DFT results

Calculations on GaAlSrGe2O8 (P3) with HSE06 hybrid DFT (remark: doubtful: it includes the strain energy of another functional's geometry) yield an energy of mixing from SrAl2Ge2O8 and SrGa2Ge2O8 in the P-3 structure of 1.750 meV/atom.